Simulation summary

| crystal | space group | case | theory | remark | result | experiment |
|---|---|---|---|---|---|---|
| MgB2H8 | P4_2nm | ε_biax = +1% in the (100) plane, all other strains zero | LDA | - | electron effective mass m* 0.52 m_0 | - |
| Pd5AgSn2 | Amm2 | under 5 GPa pressure | SevenNet-0 (machine-learned potential) | - | mean atomic volume 16.3 Å3/atom | - |
| cubic Rb2SiF6 | Fm-3m | +0.5% uniaxial strain along [001] | GGA-PBE | - | density ρ 3.219 g cm⁻³; average nearest-neighbor distance 2.022 angstrom; smallest first-neighbour distance of rubidium 3.083 angstrom; largest Rb–ligand distance in the first coordination shell 3.091 angstrom; average lateral strain -0.150 % | unstrained Rb2SiF6 (Fm-3m): density = 3.332 g/cm³ |
| SnMgO2 | - | 2D slab, uniaxial ε = -3% along the shortest lattice translation | GGA-PBE | - | calculated band gap 2.32 eV | - |
| MnZr2Al | Fm-3m | - | PET-OMat-S (machine-learned potential) | - | modulus of rigidity (Hill average) 32.72 GPa; Hill-averaged Young's modulus 90.26 GPa; c11 158.9 GPa; c12 107.4 GPa; c44 38.40 GPa; polycrystalline Poisson's ratio ν (Hill average) 0.379 | - |
| LaNbO4 | P-4m2 | in the unit cell of LuNbO4 | GGA-PBE | - | directional harmonic mean hole mass ⟨1/mh*⟩⁻¹ 1.272 m_0 | - |
| CoNiCu2 | P4mm | ε_biax = -3.6% in the (001) plane, all other strains zero | PET-OMat-S (machine-learned potential) | - | strain energy per atom 37.53 meV/atom; mean biaxial stress (tension positive) -16.34 GPa | - |
| Ba2SeS | P4/mmm | +2.4% biaxial strain in the (001) plane | GGA-PBEsol | without LO-TO splitting | highest Γ-point phonon frequency 156 cm^-1 | - |